Simulation summary

Q: What does DFT-r2SCAN give for the Sr-Li pair (Sr_Hf–Li_i) in baddeleyite-type HfO2 (q = -1) (remark: such values missed their lab check)?
A: The initial-state O 1s binding-energy shift from the perfect crystal (one atom 3.3 Å from the defect's centre) is -0.87 eV, the initial-state O 1s binding-energy shift from the perfect crystal (one atom 3.4 Å from the defect's centre) is -0.04 eV, the initial-state O 1s binding-energy shift from the perfect crystal (one atom 3.6 Å from the defect's centre) is -0.63 eV, the initial-state O 1s binding-energy shift from the perfect crystal (one atom 3.7 Å from the defect's centre) is 0.03 eV, the initial-state O 1s binding-energy shift from the perfect crystal (one atom 4.3 Å from the defect's centre) is -0.78 eV and the initial-state O 1s binding-energy shift from the perfect crystal (one atom 6.5 Å from the defect's centre) is -0.50 eV.